Simulation summary

TlFeVSe3 [P21/m] by r²SCAN shifted to the HSE06 gap => refractive index n (λ → ∞) 3.48, high-frequency relative permittivity 12.1, n at 589 nm 3.50, long-wavelength birefringence 0.427, optical anisotropy Δn (589 nm) 0.238, direct optical absorption onset E_onset at 1 μm⁻¹ 0.87 eV
PbInGaF6 [No. 149] by r²SCAN shifted to the HSE06 gap + SOC => refractive index n (λ → ∞) 1.71, high-frequency relative permittivity 2.92, n at 589 nm 1.76, long-wavelength birefringence 0.034, optical anisotropy Δn (589 nm) 0.034, Abbe's number 19
C21H30CuF6Sb [No. 146] by r²SCAN+rVV10 shifted to the HSE06 gap => refractive index n (λ → ∞) 1.68, high-frequency relative permittivity 2.81, n at 589 nm 1.70, long-wavelength birefringence 0.086, optical anisotropy Δn (589 nm) 0.101, Abbe's number 39
MgNiP2O7 [No. 2] by r²SCAN+U shifted to the HSE06 gap => refractive index n (λ → ∞) 1.66, high-frequency relative permittivity 2.76, n at 589 nm 1.68, long-wavelength birefringence 0.037, optical anisotropy Δn (589 nm) 0.040, Abbe's number 67
BaCeCl5 [No. 15] by r²SCAN+U shifted to the HSE06 gap => refractive index n (λ → ∞) 1.75, high-frequency relative permittivity 3.06, n at 589 nm 1.77, long-wavelength birefringence 0.033, optical anisotropy Δn (589 nm) 0.035, Abbe's number 57
CsAgAc2F8 [No. 10] by r²SCAN shifted to the HSE06 gap => refractive index n (λ → ∞) 1.53, high-frequency relative permittivity 2.35, n at 589 nm 1.54, long-wavelength birefringence 0.008, optical anisotropy Δn (589 nm) 0.008, Abbe's number 81
C12H8AgN2O4 [P21/c] by r²SCAN+rVV10 shifted to the HSE06 gap => refractive index n (λ → ∞) 1.89, high-frequency relative permittivity 3.56, n at 589 nm 2.11, long-wavelength birefringence 0.319, optical anisotropy Δn (589 nm) 0.619, direct optical absorption onset E_onset at 1 μm⁻¹ 2.30 eV
SrFeP2O7 [No. 14] by r²SCAN+U shifted to the HSE06 gap => refractive index n (λ → ∞) 1.66, high-frequency relative permittivity 2.76, n at 589 nm 1.68, long-wavelength birefringence 0.010, optical anisotropy Δn (589 nm) 0.010, Abbe's number 65
MgNiVO(PO4)2 [Pnma] by r²SCAN+U shifted to the HSE06 gap => refractive index n (λ → ∞) 1.78, high-frequency relative permittivity 3.18, n at 589 nm 1.82, long-wavelength birefringence 0.081, optical anisotropy Δn (589 nm) 0.096, Abbe's number 33
C14H9Cl2NO5 [No. 2] by r²SCAN+rVV10 shifted to the HSE06 gap => refractive index n (λ → ∞) 1.81, high-frequency relative permittivity 3.27, n at 589 nm 1.88, long-wavelength birefringence 0.330, optical anisotropy Δn (589 nm) 0.406, Abbe's number 13
K2ThTeO6 [No. 225] by r²SCAN shifted to the HSE06 gap => refractive index n (λ → ∞) 1.84, high-frequency relative permittivity 3.37, n at 589 nm 1.86, Abbe's number 47, direct optical absorption onset E_onset at 1 μm⁻¹ 5.77 eV, calculated absorption onset energy minus bandgap 0.71 eV
C10H13ClN4O3 [No. 2] by r²SCAN+rVV10 shifted to the HSE06 gap => refractive index n (λ → ∞) 1.74, high-frequency relative permittivity 3.02, n at 589 nm 1.77, long-wavelength birefringence 0.306, optical anisotropy Δn (589 nm) 0.344, Abbe's number 29
orthorhombic vanadium pentoxide [No. 59] by r²SCAN+rVV10 shifted to the HSE06 gap => refractive index n (λ → ∞) 2.27, high-frequency relative permittivity 5.13, n at 589 nm 2.37, long-wavelength birefringence 0.087, optical anisotropy Δn (589 nm) 0.105, Abbe's number 16 [measured: refractive index 2.42, electronic permittivity 4]
CaYbBr4 [No. 12] by r²SCAN shifted to the HSE06 gap + SOC => refractive index n (λ → ∞) 1.80, high-frequency relative permittivity 3.23, n at 589 nm 1.87, long-wavelength birefringence 0.102, optical anisotropy Δn (589 nm) 0.154, Abbe's number 9.6
Sr2InTaO6 [No. 225] by r²SCAN shifted to the HSE06 gap => refractive index n (λ → ∞) 1.96, high-frequency relative permittivity 3.82, n at 589 nm 1.99, Abbe's number 40, direct optical absorption onset E_onset at 1 μm⁻¹ 6.07 eV, calculated absorption onset energy minus bandgap 0.11 eV
Cs2Mg3F8 [No. 12] by r²SCAN shifted to the HSE06 gap => refractive index n (λ → ∞) 1.42, high-frequency relative permittivity 2.02, n at 589 nm 1.43, long-wavelength birefringence 0.003, optical anisotropy Δn (589 nm) 0.003, Abbe's number 95
Ba2Cu2HfS5 [No. 12] by r²SCAN shifted to the HSE06 gap => refractive index n (λ → ∞) 2.62, high-frequency relative permittivity 6.88, n at 589 nm 2.77, long-wavelength birefringence 0.203, optical anisotropy Δn (589 nm) 0.273, direct optical absorption onset E_onset at 1 μm⁻¹ 1.37 eV
Rb2Y2PaTe6 [No. 12] by r²SCAN+rVV10 shifted to the HSE06 gap => refractive index n (λ → ∞) 2.31, high-frequency relative permittivity 5.32, n at 589 nm 2.48, long-wavelength birefringence 0.179, optical anisotropy Δn (589 nm) 0.277, direct optical absorption onset E_onset at 1 μm⁻¹ 2.25 eV
KHC4O4F2 [Pbcm] by r²SCAN+rVV10 shifted to the HSE06 gap => refractive index n (λ → ∞) 1.64, high-frequency relative permittivity 2.70, n at 589 nm 1.68, long-wavelength birefringence 0.374, optical anisotropy Δn (589 nm) 0.429, Abbe's number 26
Li8CrS6 [No. 185] by r²SCAN shifted to the HSE06 gap => refractive index n (λ → ∞) 2.11, high-frequency relative permittivity 4.44, n at 589 nm 2.32, long-wavelength birefringence 0.054, optical anisotropy Δn (589 nm) 0.119, direct optical absorption onset E_onset at 1 μm⁻¹ 2.33 eV
K3Li3MgBr8 [No. 166] by r²SCAN+rVV10 shifted to the HSE06 gap => refractive index n (λ → ∞) 1.71, high-frequency relative permittivity 2.94, n at 589 nm 1.74, long-wavelength birefringence 0.008, optical anisotropy Δn (589 nm) 0.009, Abbe's number 38
silica [No. 8] by r²SCAN shifted to the HSE06 gap => refractive index n (λ → ∞) 1.37, high-frequency relative permittivity 1.89, n at 589 nm 1.38, long-wavelength birefringence 0.001, optical anisotropy Δn (589 nm) 0.001, Abbe's number 87 [measured: SiO2 (amorphous): refractive index 1.46 (infrared), electronic permittivity 2.13; SiO2 (quartz (amethyst), P3121): size of the birefringence 0.009 (single crystal)]
CsMnInBr4 [No. 11] by r²SCAN+U+rVV10 shifted to the HSE06 gap => refractive index n (λ → ∞) 1.95, high-frequency relative permittivity 3.80, n at 589 nm 2.03, long-wavelength birefringence 0.074, optical anisotropy Δn (589 nm) 0.097, Abbe's number 16
SrCaCoF6 [P-31c] by r²SCAN+U shifted to the HSE06 gap => refractive index n (λ → ∞) 1.44, high-frequency relative permittivity 2.08, n at 589 nm 1.45, long-wavelength birefringence 0.019, optical anisotropy Δn (589 nm) 0.020, Abbe's number 88
Zr6O11 [Pmm2] by r²SCAN shifted to the HSE06 gap => refractive index n (λ → ∞) 2.46, high-frequency relative permittivity 6.04, n at 589 nm 2.82, long-wavelength birefringence 0.245, optical anisotropy Δn (589 nm) 0.642, direct optical absorption onset E_onset at 1 μm⁻¹ 1.67 eV
C14H4N4F6 [No. 2] by r²SCAN+rVV10 shifted to the HSE06 gap => refractive index n (λ → ∞) 1.84, high-frequency relative permittivity 3.38, n at 589 nm 1.92, long-wavelength birefringence 0.631, optical anisotropy Δn (589 nm) 0.755, Abbe's number 12
CePdCl6 [P-1] by r²SCAN+rVV10 shifted to the HSE06 gap => refractive index n (λ → ∞) 2.22, high-frequency relative permittivity 4.93, n at 589 nm 2.72, long-wavelength birefringence 0.232, optical anisotropy Δn (589 nm) 0.371, direct optical absorption onset E_onset at 1 μm⁻¹ 2.01 eV
Ag2PtF6 [No. 148] by r²SCAN+rVV10 shifted to the HSE06 gap => refractive index n (λ → ∞) 1.79, high-frequency relative permittivity 3.20, n at 589 nm 1.82, long-wavelength birefringence 0.089, optical anisotropy Δn (589 nm) 0.106, Abbe's number 30
NaCuTe [No. 129] by r²SCAN shifted to the HSE06 gap => refractive index n (λ → ∞) 2.71, high-frequency relative permittivity 7.35, n at 589 nm 3.09, long-wavelength birefringence 0.090, optical anisotropy Δn (589 nm) 0.065, direct optical absorption onset E_onset at 1 μm⁻¹ 1.75 eV
Sc3AlO6 [No. 36] by r²SCAN shifted to the HSE06 gap => refractive index n (λ → ∞) 1.96, high-frequency relative permittivity 3.82, n at 589 nm 1.99, long-wavelength birefringence 0.026, optical anisotropy Δn (589 nm) 0.027, Abbe's number 43
Ag(AsF6)2 [P-1] by r²SCAN+rVV10 shifted to the HSE06 gap => refractive index n (λ → ∞) 1.54, high-frequency relative permittivity 2.36, n at 589 nm 1.56, long-wavelength birefringence 0.104, optical anisotropy Δn (589 nm) 0.128, Abbe's number 26
Mn4OF6 [P63mc] by r²SCAN+U shifted to the HSE06 gap => refractive index n (λ → ∞) 1.64, high-frequency relative permittivity 2.69, n at 589 nm 1.66, long-wavelength birefringence 0.013, optical anisotropy Δn (589 nm) 0.014, Abbe's number 49